First-principles data

AlZrSbO6 [P4_2nm] by hybrid DFT (HSE06) → calculated least direct gap 4.41 eV, calculated band gap with spin-orbit coupling 4.41 eV, calculated least direct gap with spin-orbit coupling 4.41 eV
Hf2ZrPtAu2Al3 [Amm2] by DFT (r2SCAN) → interband ε2 (0.5 eV) 23, interband ε2 (0.75 eV) 34, interband ε2 (1 eV) 32, interband ε2 (1.25 eV) 30, interband ε2 (1.5 eV) 28, interband ε2 (2 eV) 21
Cr3MoSe8 [Pm] by r2SCAN+rVV10 → elastic constant (C11) 134 GPa, elastic constant (C12) 36.1 GPa, elastic constant (C13) 14.2 GPa, elastic constant (C22) 133 GPa, elastic constant (C23) 13.3 GPa, elastic constant (C33) 40.0 GPa
K6InF12 [R-3] by DFT (r2SCAN) → volume 19.0 Å³ per atom
K3Be2Cl8 [R-3m] by r2SCAN+rVV10 → volume 24.6 Å³ per atom
MgPt6Sb [Fm-3m] by DFT (r2SCAN) (remark: metallic, and in good metals electrons carry most of the heat) → bulk over shear modulus 3.43, longitudinal sound speed 4.13 km/s, transverse sound speed 1.89 km/s, mean sound speed 2.13 km/s, Debye temperature 253 K, minimum lattice thermal conductivity 0.70 W/(m K)
Sc2W4Zn3C3 [C2/c] by DFT (r2SCAN) → field gradient Vzz (Sc) 3.87 ×10²¹ V/m², field gradient's asymmetry (Sc) 0.37, quadrupole coupling size (Sc) 20.6 MHz, highest NQR line (Sc) 4.35 MHz
YAgO2 [Pnma] by r2SCAN shifted to the HSE06 gap → onset of direct absorption at 1 per μm 3.56 eV, calculated onset above band gap 0.62 eV, onset of direct absorption at 10 per μm 4.08 eV, direct absorption at 589 nm 0.00 per μm, efficiency of an ideal solar cell 0.5 μm thick by direct absorption 1.0 %
Ta6RuRh [I4/mmm] by DFT (r2SCAN) → states at the Fermi level 0.54 per eV per atom
Ni3Mn2Ti(PO4)6 [P1] by r2SCAN+U shifted to the HSE06 gap → refractive index at 589 nm (at 44° from b) 1.60, refractive index at 589 nm (at 31° from a) 2.13, refractive index at 589 nm (at 34° from c) 2.33
TlCr2OsO8 [Cmmm], 189Os Mössbauer spectrum by DFT (r2SCAN) → isomer shift against a source of ¹⁸⁹Ir (Os) -1.09 mm/s
NaZn4As3 [R-3m] by hybrid DFT (HSE06) → calculated least direct gap 0.80 eV, calculated band gap with spin-orbit coupling 0.67 eV
BaAl2GeO6 [C2/c] by DFT (r2SCAN) → energy above hull 54 meV/atom, cohesive energy 5.88 eV/atom, density 4.25 g/cm³
InTi4Se8 [F-43m] by hybrid DFT (HSE06) → calculated least direct gap 1.22 eV
Sr4N2Cl [R-3m] by r2SCAN+rVV10 → formation energy -1.31 eV per atom
SrP6N12H4 [Fmm2] by DFT (r2SCAN) → field gradient Vzz (Sr) -6.97 ×10²¹ V/m², field gradient's asymmetry (Sr) 0.06, quadrupole coupling size (Sr) 51.4 MHz, highest NQR line (Sr) 8.57 MHz, field gradient Vzz (H) 3.38 ×10²¹ V/m², field gradient's asymmetry (H) 0.17